Computed values

According to PBE0-D3(BJ) on r2SCAN+rVV10 geometries, the reaction Zn-O + NH3 → Zn-NH2 + H-O of one molecule with one Zn-O bond in amorphous InGaZnO₄ network (at one 1.97 Å bond picked for a low transition state, with the attacked Zn bonded to 5 O, and the leaving O to 2 Zn, 1 Ga and 1 In at angles of 91°, 104° and 148° to the bond) (remark: a learned potential made the glass; the attacked bond doesn't fully break) has a computed Γ-point band gap of the product supercell of 3.42 eV.
At the r2SCAN+rVV10 level, the reaction Hf-N + H2 → Hf-H + H-N of one molecule with one Hf-N bond in amorphous Hf₂Si₂O₅N₂ network (attack on Hf bonded to 4 O and 1 N, at one 2.05 Å bond chosen for a low-energy TS, the leaving N linked to 1 Si and 2 Hf with angles of 99° and 122° to that bond) (remark: a learned potential made the glass) shows a computed Γ-point band gap of the cell before the molecule is introduced of 3.65 eV and a computed reactant-state energy gap of the cell at the Gamma point (molecule alongside) of 3.58 eV.
According to r2SCAN+rVV10, the reaction Si-N + HCl → Si-Cl + H-N of one molecule with one Si-N bond in amorphous Si4O5N2 (at one 1.73 Å bond picked as typical, with the attacked Si bonded to 2 O and 2 N, and the leaving N to 3 Si at angles of 123° and 125° to the bond) (remark: a learned potential made the glass) has a computed Γ-point band gap of the cell before the molecule is introduced of 4.25 eV and a computed reactant-state energy gap of the cell at the Gamma point (molecule alongside) of 4.36 eV.
According to PBE0-D3(BJ) on r2SCAN+rVV10 geometries, the reaction La-O + HBr → La-Br + H-O of one molecule with one La-O bond in amorphous La₂Si₂O₇ network (one site picked for a low TS, d(La–O) = 2.41 Å, CN(attacked La) = 7 O, CN(leaving O) = 1 Si + 2 La, angles to the bond at O = 97°, 121°) (remark: a learned potential made the glass; the molecule falls apart with no barrier; the attacked bond doesn't fully break) has a computed Γ-point band gap of the product supercell of 6.63 eV.
At the PBE0-D3(BJ) on r2SCAN+rVV10 geometries level, the reaction Si-H + H2S → Si-SH + H2 of one molecule with one Si-H bond in hydrogenated amorphous silicon-carbon alloy (a-SiC:H) with 42 at.% H (model composition Si₄₀C₄₄H₆₀) (at one 1.49 Å Si–H bond selected for a low transition-state energy, attacked Si coordinated by 1 H and 3 C, leaving H by 1 Si) (remark: the glass is a bond-switching model) shows a computed Γ-point band gap of the cell before the molecule is introduced of 4.32 eV, a computed reactant-state energy gap of the cell at the Gamma point (molecule alongside) of 4.34 eV, a computed supercell bandgap at the Γ point in the transition state of 4.28 eV and a computed Γ-point band gap of the product supercell of 4.35 eV.
According to PBE0-D3(BJ) on r2SCAN+rVV10 geometries, the reaction Mg-O + HF → Mg-F + H-O of one molecule with one Mg-O bond in amorphous MgAl2O4 (at one 2.01 Å bond picked for a low transition state, with the attacked Mg bonded to 5 O, and the leaving O to 2 Al and 1 Mg at angles of 98° and 151° to the bond) (remark: a learned potential made the glass; the attacked bond doesn't fully break) has a computed supercell bandgap at the Γ point in the transition state of 6.15 eV and a computed Γ-point band gap of the product supercell of 6.20 eV.
At the r2SCAN+rVV10 level, the reaction Ge-Se + HCl → Ge-Cl + H-Se of one molecule with one Ge-Se bond in amorphous GeSe₂ network (single 2.44 Å bond picked for low TS energy, attacked Ge 2-fold coordinated by Se, leaving Se 2-fold coordinated by Ge, bond angle at that Se 94°) (remark: a learned potential made the glass) shows a computed Γ-point band gap of the cell before the molecule is introduced of 1.28 eV and a computed reactant-state energy gap of the cell at the Gamma point (molecule alongside) of 1.29 eV.
According to PBE0-D3(BJ) on r2SCAN+rVV10 geometries, the reaction Ga-O + H2 → Ga-H + H-O of one molecule with one Ga-O bond in amorphous Ga2O3 (at one 1.79 Å bond picked for a low transition state, with the attacked Ga bonded to 4 O, and the leaving O to 2 Ga at an angle of 103° to the bond) (remark: a learned potential made the glass; reducing the cations instead may be far more favourable) has a computed supercell bandgap at the Γ point in the transition state of 4.66 eV and a computed Γ-point band gap of the product supercell of 4.34 eV.